When NaMg₂AlSeS₃ (space group Cm) is calculated with SCAN+rVV10, the volume per atom is 23.1 A^3/atom.